CaNb2O6 (space group C2/m), holes by r2SCAN with spin–orbit coupling -> Seebeck coefficient S at room temperature and doping concentration 1e+18 cm⁻³ 642 μV/K, Seebeck coefficient S at room temperature and doping concentration 1e+19 cm⁻³ 444 μV/K, Seebeck coefficient S at room temperature and doping concentration 1e+20 cm⁻³ 252 μV/K, Seebeck coefficient S at room temperature and doping concentration 1e+21 cm⁻³ 108 μV/K